Calculated properties

An O atom (bonded to 3 In and 1 Zn; 2.98 Å from the defect) at an O vacancy holding one H (charge -1; as H on metal; the missing O was bonded to 2 In and 2 Zn; nearest metals In at 2.0 Å, Zn at 2.0 Å, In at 2.5 Å, Zn at 2.8 Å and Ga at 3.6 Å) in InGaZnO4 (amorphous) was studied in HSE06 on r2SCAN geometries (remark: such values missed their lab check; a learned potential made the glass; it may ionize in a larger cell; metals trap two of the electrons, and in HSE06 such forms are almost never as stable as charge +1; the sign means little, as η is near 1), where its quadrupole coupling C_Q of ¹⁷O equals 2.72 MHz.